At the HISS level, AgAsO3 (C2/m, monoclinic) (remark: doubtful) shows a hole effective mass mh* harmonically averaged over directions of 1.051 m₀.
At the WC level, ZrTi2Pd3GeSi2 (Cm, monoclinic) shows a hole effective mass mh* harmonically averaged over directions of 0.795 m₀.
At the BEEF-vdW level, CsRbNb2N4 (F-43m, cubic) (remark: doubtful) shows a hole effective mass mh* harmonically averaged over directions of 0.508 m₀.
At the DFT (PBEsol) level, half-Heusler ZrPdGe shows a hole effective mass mh* harmonically averaged over directions of 0.522 m₀, a Hill shear modulus of 59.09 GPa, an E_Hill of 156.0 GPa, an elastic stiffness c11 of 199.8 GPa and an elastic stiffness c12 of 116.7 GPa.
At the r2SCAN meta-GGA level, Al2BP2As (P3m1, trigonal) shows a hole effective mass mh* harmonically averaged over directions of 0.283 m₀.
At the HSE06 hybrid DFT level, NaAlSnPbO6 (R3, rhombohedral) shows a hole effective mass mh* harmonically averaged over directions of 2.955 m₀ and an energy of mixing ΔE_mix (reference states: NaAlPb2O6 and NaAlSn2O6, both in space group R3) of -7.526 meV per atom.
At the vdW-DF3-opt1 level, Sc2CF2 (P-3m1, trigonal) (remark: doubtful) shows a hole effective mass mh* harmonically averaged over directions of 1.058 m₀.
According to DFT (PBEsol), Ru4SbAs3S4 (P1, triclinic) has a hole effective mass mh* harmonically averaged over directions of 1.046 m₀ and an energy of mixing ΔE_mix (reference states: RuAsS and RuSbS, both in space group P21) of 28.81 meV per atom.
At the r2SCAN meta-GGA level, SnPbGe6Se6Te2 (Pm, monoclinic) shows a hole effective mass mh* harmonically averaged over directions of 0.380 m₀ and an energy of mixing ΔE_mix (reference states: SnGe3Se3Te and PbGe3Se3Te, both in space group R3m) of -0.890 meV per atom.
According to r2SCAN meta-GGA, zinc metasilicate (Ibam, orthorhombic) (remark: doubtful: the cells may differ in a second way, such as a distortion that only some of them made, so their differences needn't come from the stated change) has a hole effective mass mh* harmonically averaged over directions of 1.581 m₀.
At the r2SCAN meta-GGA level, Fr2GeAs2 (Ibam, orthorhombic) shows a hole effective mass mh* harmonically averaged over directions of 0.942 m₀.
At the DFT (PBEsol) level, Pb2SrCaTe4 (P2/m, monoclinic) shows a hole effective mass mh* harmonically averaged over directions of 0.283 m₀, a Hill shear modulus of 22.94 GPa, an E_Hill of 58.03 GPa, a largest normal-mode wavenumber at the simulation cell's Brillouin-zone center of 160.8 1/cm, a Poisson's ratio (Voigt–Reuss–Hill average) of 0.265 and a polycrystalline P-wave velocity of 3.329 km/s.
According to HSE06 hybrid DFT, Hf3TiN4Se2 (Cm, monoclinic) has a hole effective mass mh* harmonically averaged over directions of 0.470 m₀.
According to r2SCAN meta-GGA, Ca2NbN3 (C2/c, monoclinic) has a hole effective mass mh* harmonically averaged over directions of 0.587 m₀, a Hill shear modulus of 53.36 GPa, an E_Hill of 140.0 GPa, a Poisson's ratio (Voigt–Reuss–Hill average) of 0.312, a polycrystalline P-wave velocity of 7.121 km/s and an isotropic aggregate VS of 3.721 km/s.
At the r2SCAN meta-GGA level, Tl5Br4I (I4/mmm, tetragonal) shows a hole effective mass mh* harmonically averaged over directions of 0.395 m₀.
At the HSE06 hybrid DFT level, MgAl2Te4 (Ama2, orthorhombic) shows a hole effective mass mh* harmonically averaged over directions of 0.608 m₀.